Compound	Case	Method	Remark	Thermochemical onset at 0 K [eV]
reaction MnOCl(g) + e⁻ → MnO⁻(g) + Cl(g)	-	ωB97M-V//ωB97X-D3(BJ)	not checked against measurements; spin-contaminated	2.39
gas-phase dissociative ionization e⁻ + Hdmap → (CH3)2NCH2C(CH3)OH⁺ (rearranged) + H + 2 e⁻	parent molecule: 1-dimethylamino-2-propanol	ωB97M-V//ωB97X-D3(BJ)	-	8.73
gas-phase dissociative ionization e⁻ + BMeBr2 → BMeBr⁺ + Br + 2 e⁻	-	B2GP-PLYP-D3(BJ)//ωB97X-D3(BJ)	not checked against measurements	10.92
gas-phase dissociative ionization e⁻ + ZnMe(O2CH) → Zn(O2CH) + CH3⁺ + 2 e⁻	-	ωB97M-V//ωB97X-D3(BJ)	not checked against measurements	12.90
the gas-phase dissociative ionization e⁻ + CrOF3 → CrF3 + O⁺ + 2 e⁻	-	B2GP-PLYP-D3(BJ)//ωB97X-D3(BJ)	not checked against measurements; spin-contaminated	16.66
gas-phase ion-pair formation e⁻ + C6H5Br → Ph⁺ + Br⁻ + e⁻	parent molecule: bromobenzene	ωB97M-V//ωB97X-D3(BJ)	not checked against measurements	8.32
the gas-phase dissociative ionization e⁻ + Mo(C6H6)(CO)3 → Mo(C6H6)(CO)2⁺ + CO + 2 e⁻	-	PBE0-D3(BJ)//ωB97X-D3(BJ)	not checked against measurements	9.22
the gas-phase ion-pair formation e⁻ + GeMe2(NH2)2 → GeMe(NH2)2⁺ + CH3⁻ + e⁻	-	r2SCAN-D4//ωB97X-D3(BJ)	not checked against measurements	9.13
the gas-phase dissociative ionization e⁻ + NbO(NH2)2 → Nb(NH2)2 + O⁺ + 2 e⁻	-	B2GP-PLYP-D3(BJ)//ωB97X-D3(BJ)	not checked against measurements	21.66
gas-phase reaction e + SiCl(OH)2 → Si(OH)2 + Cl⁺ + 2e	-	CCSD(T)//ωB97X-D3(BJ)	not checked against measurements	15.56
gas-phase NH2⁺ formation via e⁻ + NbO(NH2) → NbO + NH2⁺ + 2e⁻	-	B2GP-PLYP-D3(BJ)//ωB97X-D3(BJ)	not checked against measurements	14.72
gas-phase ion-pair formation e⁻ + Fe(CO)3(NMe3) → Fe(CO)2(NMe3)⁻ + CO⁺ + e⁻	-	PBE0-D3(BJ)//ωB97X-D3(BJ)	not checked against measurements; a ground state's spin is unsure	15.37
gas-phase ion-pair formation e⁻ + AlMe(OMe) → AlMe⁺ + OCH3⁻ + e⁻	-	B2GP-PLYP-D3(BJ)//ωB97X-D3(BJ)	not checked against measurements	9.61
gas-phase dissociative ionization e⁻ + ZrCpBr → ZrBr + Cp⁺ + 2 e⁻	-	PBE0-D3(BJ)//ωB97X-D3(BJ)	not checked against measurements; a ground state's spin is unsure	13.17
the gas-phase dissociative ionization e⁻ + Mn(allyl)2 → Mn(allyl) + allyl⁺ + 2 e⁻	-	ωB97M-V//ωB97X-D3(BJ)	not checked against measurements; a ground state's spin is unsure	10.24
gas-phase dissociative ionization e⁻ + YCl2(NEtMe) → YCl2⁺ + NEtMe + 2 e⁻	-	B2GP-PLYP-D3(BJ)//ωB97X-D3(BJ)	not checked against measurements	10.42